DFT results

formula; space group; case; functional; remark; result
hydroxylated α-cristobalite SiO2(101) (single silanols, 4.9 OH/nm²); -; "band of the bend of OH bonded to Hf and Si (mixed with the bend of OH bonded to Si; motion of the slab's own bonds; 2 modes per cell) at the reacting site before the step Hf-O-H* + SiH3(NiPr2) → Hf-O-SiH3* + HNiPr2 (earlier: HfCl4 binds at O-H and loses Cl as HCl, then H2O replaces the grafted group's Cl with OH, releasing HCl (three times)), cell area 1.6 nm²"; r²SCAN+rVV10; such values missed their lab check in r2SCAN+rVV10; intensity-weighted ⟨ν̃_harm⟩ 1005 cm^-1
atomic Cl adsorbed on hydroxylated anatase TiO2(001), with 4.7 terminal OH per nm²; -; coverage 0.78 per nm²; r²SCAN+rVV10; the real surface's reconstruction is left out; "length of the shortest adsorbate-to-surface Cl-O bond 2.36 Å; shortest H···Cl hydrogen-bond distance (surface O-H donor) 2.11 Å"
OH-terminated amorphous Al2O3 (7.2 OH nm⁻²); -; "MoOCl4 adsorbed on a full inhibitor layer of (dimethylamino)trimethylsilane (bound by SiMe3(NMe2) + H* → SiC3H9* + C2H7N; 2.7 per nm²), less one molecule per cell,, in-plane cell area 1.11 nm², pressure of the gas 10 Pa"; transition-state theory on r²SCAN+rVV10; "not checked against measurements; one patch of a glass that a learned potential made; the slab has a lower form; with estimated vibrations"; common logarithm of the fraction of sites occupied by the intact molecule at equilibrium at 400 °C, disregarding reactions -7.3
ruthenium monoaluminide; Pm-3m; suspended 0.57 nm diameter [111]-oriented nanowire, 10 atoms/cell, cell formula Al5Ru5; DFT-r2SCAN; "magnetic here, unlike the bulk, perhaps spuriously; a lower magnetic state may have been missed"; "largest atomic moment, m_max 1.14 μ_B; minimum atomic magnetic moment m_min (negative when opposite to the largest moment) -0.45 μ_B; net total of the atom-resolved magnetic moments (10-atom cell) 1.85 μ_B"
the aqueous cleavage of the Ge-Ge bond of GeHF2-GeH3 (a cluster model of germanium) by HF2⁻; -; 3 further explicit waters, etchant at 1 mol/L, associative path; ωB97M-V/C-PCM//B3LYP-D4; this method missed its lab check; "Gibbs free energy of association of the separated reactants into the reactant complex at 25 °C 15.2 kJ mol⁻¹; free energy of intermediate 1 (adduct) at 25 °C with respect to the separated reactants 7.9 kJ mol⁻¹; ΔG of the second intermediate vs. separated reactants (adduct, 25 °C) 59.7 kJ mol⁻¹; Gibbs energy of the third transition state relative to the separated reactants (Ge-Ge breaks, 25 °C) 128.3 kJ/mol; INT3 free energy at 25 °C referenced to infinitely separated reactants (after bond scission, with a new group on the reaction center) 100.0 kJ mol⁻¹; ΔG‡ of TS4 measured from the separated reactants at 25 °C (step with 2 H transfers) 111.9 kJ mol⁻¹"
polar orthorhombic (Pca21) Hf0.5Zr0.5O2 with Ti on 6.25% of the cation sites; -; (111) film at +2% biaxial strain, one quasi-random Hf15Zr15Ti2O64 cell; r²SCAN+rVV10; -; "Bader charge of Ti (average) 2.36 e; Bader charge of Hf (average) 2.73 e; Bader charge of Zr (average) 2.69 e; Bader charge of O (average) -1.35 e"
Ge3≡Ge• dangling bond near the GeO2/Ge(001) interface; -; 1.5 Å into the Ge from interface 2, total charge +1, reaction: Ge-H → bare Ge + H in a nearby bond; DFT-r2SCAN; "one path at one site in one model; the products have a lower arrangement; a carrier stays in the bands, so the reacting atoms have another charge; not checked against measurements"; reaction energy, ΔE 1.17 eV
B2 GaRh; Pm-3m; -; PBEsol + Boltzmann transport with electron-phonon scattering; the same calculation in r2SCAN missed its lab check on Hall coefficients for a constant mean free path; "ordinary R_H at 295 K (low-field limit, negative if electron-like) 0.978 ×10⁻¹⁰ m³/C; phonon-limited μ_H(295 K) 8.6 cm² V⁻¹ s⁻¹"
amorphous In-Ga-Zn oxide (In:Ga:Zn = 1:1:2); -; "Zn atom (neighbours O at 1.87, 1.89 and 1.90 Å; nearest metal Zn at 2.70 Å; 2.41 Å from the defect) at an O vacancy (charge +2; the missing O was bonded to 1 In, 1 Ga and 2 Zn; nearest metals Zn at 2.4 Å, In at 2.4 Å, Zn at 2.6 Å, Ga at 2.8 Å and Ga at 3.6 Å)"; HSE06 on r²SCAN geometries; "such values missed their lab check; a learned potential made the glass; includes a lasting rearrangement of the glass"; "⁶⁷Zn quadrupole coupling constant (C_Q) 53.2 MHz; asymmetry η_Q of the quadrupole coupling tensor 0.30"
beta-gallium sesquioxide; C2/m; Ga monovacancy complexed with a Sn substitutional on Ga (VGa–SnGa), ground-state configuration in each charge state; DD-r²SCAN; "its two charges lie on unlike sites or axes; not checked against measurements"; "ε(2-/0) − E_v 2.66 eV; pressure dependence of the (0/-2) level above E_V, d(E_T − E_V)/dP 15 meV/GPa; pressure dependence of the (0/-2) level depth below E_C, d(E_C − E_T)/dP 30 meV/GPa"
surface step HCOOH* + Cl* → HCOO* + HCl* on the (111) face of rhodium; -; -; RPBE//rev-vdW-DF2; the top lies below the separated reactants or products; E_a relative to separately adsorbed reactants 0.81 eV
gaseous GeCl(NH2)2⁻; -; singlet, anion of: diamidochlorogermanium; ωB97X-D3(BJ); -; "Ge Hirshfeld charge 0.03 e; Cl Hirshfeld charge -0.49 e; Hirshfeld partial charge of each amido group -0.27 e"
aqueous half-reaction [Ce(SO4)2(H2O)5] + H2O + e⁻ ⇌ [Ce(SO4)2(H2O)6]⁻; -; ligand, in any protonation state: sulfate; r²SCAN-D4/SMD//B3LYP-D4 with 12 explicit outer waters; "the method's mean absolute error on like measurements is 0.30 V; Ce's f orbital was held fixed, which can move it by several kJ/mol"; standard reduction potential on the SHE scale 0.75 V
surface decomposition of SiIN(CH3)2* to SiN(CH3)2* + I* on the Si termination of Mo3Si(110); -; -; RPBE//rev-vdW-DF2; the top lies below the separated reactants or products; energy barrier for the surface reaction from the adsorbed initial state 0.07 eV
In DB (neighbors: 2 P, 1 O) near the Al2O3/InP(001) interface (In-terminated InP); -; 0.4 Å into the InP from interface 2, the lower cation-terminated (001) face of InP against Al2O3, total charge 0, reaction: In• + H2O → In-OH + H; r²SCAN + transition-state theory with a kT/h prefactor; "one path at one site in one model; the released atom ends up bonded, not free; the products have a lower arrangement; not checked against measurements"; "log10 of the reverse-reaction rate per second with zero-point vibrational energy correction, 125 °C 9.4; log10 of the reverse-reaction rate per second with zero-point vibrational energy correction, 400 °C 11.1"
amorphous oxide with a metal composition of In:Ga:Zn = 2:1:2; -; "In atom (bonded to 6 O; to 7 O without the defect; 3.26 Å from the defect) at interstitial H (charge +1; as a hydroxyl; nearest metals Ga at 2.3 Å, Ga at 2.5 Å, Zn at 2.7 Å, Ga at 3.3 Å and In at 3.3 Å)"; DFT-r2SCAN; "such values missed their lab check, which had only other elements; a learned potential made the glass; includes a lasting rearrangement of the glass; the sign means little, as η is near 1"; "¹¹⁵In C_Q 132 MHz; asymmetry η_Q of the quadrupole coupling tensor 0.95"
amorphous oxide with a metal composition of In:Ga:Zn = 3:1:1; -; "O atom (bonded to 3 In; 3.40 Å from the defect) at interstitial H (charge -1; as H on metal; nearest metals In at 1.8 Å, Ga at 1.8 Å, In at 3.1 Å, Ga at 3.1 Å and In at 3.4 Å)"; DFT-r2SCAN; "such values missed their lab check; a learned potential made the glass; usually not the lowest form at this charge"; "¹⁷O quadrupole coupling C_Q (eQV_zz/h) 5.60 MHz; asymmetry η_Q of the quadrupole coupling tensor 0.56"
the gas-phase reaction GeMe3(NEtMe) → GeMe3(NHMe) + C2H4; -; -; ωB97M-V//PBE0-D3(BJ); not checked against measurements; "ΔH‡_298K for a single step 257.0 kJ mol⁻¹; G_TS − G_reactants at 298 K and 1 bar, single step 257 kJ mol⁻¹; G_TS − G_reactants at 500 K and 1 bar, single step 258 kJ mol⁻¹; G_TS − G_reactants at 700 K and 1 bar, single step 259 kJ mol⁻¹"
gaseous Ta(NtBu)Br; -; name: bromo(tert-butylimido)tantalum; ωB97M-V//ωB97X-D3(BJ); "a ground state's spin is unsure; spin-contaminated"; "energy change of the cation on relaxation from the neutral geometry -0.23 eV; E(anion//anion) − E(anion//neutral) -0.38 eV"
a-InGaZnO4 cooled at a rate of 270 × 10¹² K/s; -; "O atom (bonded to 1 In, 2 Ga and 1 Zn; 2.98 Å from the defect) at an O vacancy holding one H (charge -1; as H on metal; the missing O was bonded to 2 In and 1 Ga; nearest metals In at 1.8 Å, Ga at 2.1 Å, In at 2.4 Å, In at 3.5 Å and Ga at 3.5 Å)"; DFT-r2SCAN; "not checked against measurements; a learned potential made the glass; it may ionize in a larger cell; metals trap two of the electrons, and in HSE06 such forms are almost never as stable as charge +1; without the cell's charged background, about 0.2 eV higher per unit of positive charge; with the core hole its sign may differ"; "O 1s binding energy shift in the initial-state approximation, relative to the O mean in the pristine film 0.03 eV; initial-state contribution to the O 1s binding energy shift, referenced to the same atom with no defect present -0.11 eV"
pristine ruthenium (0001) substrate; -; "surface Ru atom (bonded to H and 9 Ru, and to Al of the adsorbate; 0.1 Å above the adsorbate-free surface's top heavy atom) beside intact adsorbed AlHMe2, adsorbed at a surface density of 0.99 × 10¹⁴ per cm²"; PBEsol ΔSCF on r²SCAN+rVV10 geometries; "its lab check passed, but had no case like this; at best metastable, as a reacted form is lower"; "Ru 3d5/2 binding energy (referenced to the Fermi level, calibrated to one measured line) 279.74 eV; Ru 3d5/2 binding energy shift relative to the substrate peak -0.26 eV"
β-Si3N4(0001) with 6.0 NH2 and 6.0 NH per nm²; -; "O atom (in C4H8O; bonded to C, and to Si of the surface) of reacted butanal (turned into C4H10NO (with NH2 from the slab, on Si)), coverage 0.67 per nm²"; r²SCAN ΔSCF on r²SCAN+rVV10 geometries; "its lab check passed, but had no case like this; other products may be lower"; O 1s BE (vs. E_vac of the adsorbate-free surface, one-point calibration to experiment) 535.82 eV
adsorbed Pt monomer on Cu(100) stretched biaxially by 1.5%; -; -; RPBE; not checked against measurements; "hopping diffusion barrier E_hop along the lowest-barrier direction 0.950 eV; E_a for exchange with a surface atom 0.570 eV"
4H-carborundum; -; Fe substitutional on Si (FeSi), 4H phase, 1×10²⁰ cm⁻³ neutral defects on Si h sites; HSE06 (partly with r²SCAN force constants) + T-matrix and Boltzmann transport; "the same calculation in r2SCAN missed its lab check; from a small supercell, whose images affect the defect strongly"; "phonon thermal conductivity normal to the c-axis at room temperature 282 W/m·K; κ_L ∥ c at room temperature 247 W/m·K"